Crystal & Space group & Theory & Remark & Result \\
\hline
CsSrCO$_{3}$F & P$\bar{6}$m2 & PBEsol & without LO-TO splitting & maximum zone-center phonon frequency (no LO-TO splitting) 1433 1/cm \\
Nb$_{2}$CrRu & Fm$\bar{3}$m & r²SCAN & without LO-TO splitting & maximum zone-center phonon frequency (no LO-TO splitting) 254 1/cm \\
Cd$_{4}$HgS$_{5}$ & I$\bar{4}$m2 & SevenNet-l3i5 (machine-learned potential) & - & bulk elastic modulus 53 GPa \\
L12 Pd3Sn & Pm-3m & HISS & without LO-TO splitting & maximum zone-center phonon frequency (no LO-TO splitting) 205 1/cm \\